Calculated properties

Compound  Space group  Case  Method  Remark  Result
Ca3Al3SbSi2O14  P321  -  r2SCAN meta-GGA  -  pressure derivative of the highest mode frequency 4.0 cm-1/GPa; Grüneisen constant of the highest-frequency vibration 0.46; minimum phonon Gruneisen parameter with a low-frequency cutoff of 50 cm-1 -1.7; bulk modulus 117 GPa
NiV2O6·4H2O  C2/c  -  r2SCAN+U and HSE06  -  ion-clamped dielectric constant 3.15; phonon contribution to the static permittivity 3.90; refractive index 1.77; n_max − n_min 0.110; reflectance R (hν < E_g) 0.078; high-frequency polarizability α_∞ 20.4 Å³ per formula unit
Zr3Ni4Sb2As2  I-42m  at T = 300 K  r2SCAN meta-GGA  -  a-axis κ_ph within one 100 nm crystallite 4.5 W/(m K); intragranular κ_lat along the b axis (grain size 100 nm) 4.5 W/(m K); lattice thermal conductivity κ_L of an individual 100 nm crystallite along the c axis 4.1 W/(m K)
ThRh  Cmcm  -  r2SCAN meta-GGA  -  Drude plasma energy 5.5 eV; v_F,rms 0.66 ×10⁶ m/s; N_↑(E_F) + N_↓(E_F) 0.61 per eV per atom; electron–phonon coupling constant λ 0.37; electron–phonon transport coupling constant λ_tr 0.36; λ_tr-weighted median phonon energy 9.6 meV
HfTa(PO4)3  R3c  -  r2SCAN meta-GGA  -  Froehlich coupling parameter of the electron polaron 5.37; polaron binding energy E_pol (electron) 477 meV; Fröhlich polaron coupling constant for holes 9.93; average energy of the polar longitudinal-optic modes 82 meV
Ca2CdTeO6  P2_1/c  -  r2SCAN meta-GGA  -  Ca root mean square displacement (1D RMSD) at 0 K 0.049 Å; Cd root mean square displacement (1D RMSD) at 0 K 0.037 Å; Te root mean square displacement (1D RMSD) at 0 K 0.028 Å; O root mean square displacement (1D RMSD) at 0 K 0.059 Å
PtP2S6  R3  -  r2SCAN+rVV10  without LO-TO splitting  top zone-centre optical mode 585 cm^-1
La2SnO2S3  Pnma  -  r2SCAN meta-GGA  -  ion-clamped dielectric constant 5.73; phonon contribution to the static permittivity 11.9; refractive index 2.39; n_max − n_min 0.134; reflectance R (hν < E_g) 0.169; high-frequency polarizability α_∞ 24.3 Å³ per formula unit
NdFeO3  Pnma  at 600 K  r2SCAN+U  -  phonon frequency below which 50% of the heat is carried 63 cm^-1; phonon frequency below which 90% of the heat is carried 253 cm^-1
CaAs2O6  P6_3/mcm  at T = 300 K  r2SCAN meta-GGA  -  median velocity of phonons carrying heat along the worst-conducting direction 2.6 km/s; τ_median of heat carriers along the axis of smallest κ 15 ps
Sc3P2Te  P6_3/mmc  -  PBEsol + spin-orbit coupling  -  superconducting T_c for a Coulomb pseudopotential of 0.10 0.00 K; superconducting T_c for a Coulomb pseudopotential of 0.16 0.00 K
Zn3BeS4  I-42m  at 600 K  r2SCAN meta-GGA  -  κ_L along a 8.1 W/(m K); κ_lat (b axis) 8.1 W/(m K); lattice part of the thermal conductivity along c 8.5 W/(m K)
La3BO3N2  Pnma  at 600 K  r2SCAN meta-GGA  -  a-axis κ_ph within one 100 nm crystallite 1.4 W/(m K); intragranular κ_lat along the b axis (grain size 100 nm) 1.9 W/(m K); lattice thermal conductivity κ_L of an individual 100 nm crystallite along the c axis 1.4 W/(m K)
rock-salt ZnO  Fm-3m  at 300 K  r2SCAN meta-GGA  -  phonon frequency below which 50% of the heat is carried 74 cm^-1; phonon frequency below which 90% of the heat is carried 269 cm^-1
LiHC2O2  P-1  p-type transport  r2SCAN + spin-orbit coupling  -  absolute Seebeck coefficient S(T = 600 K) at doping level N = 1e+18 cm⁻³ 848 μV/K; absolute Seebeck coefficient S(T = 600 K) at doping level N = 1e+19 cm⁻³ 649 μV/K; absolute Seebeck coefficient S(T = 600 K) at doping level N = 1e+20 cm⁻³ 451 μV/K; absolute Seebeck coefficient S(T = 600 K) at doping level N = 1e+21 cm⁻³ 255 μV/K
RuSi4P4  P1  electrons  r2SCAN + spin-orbit coupling  -  maximum S²σ/τ at 300 K for abs(S) ≥ 100 μV/K 12 ×10¹⁰ W/(m K² s)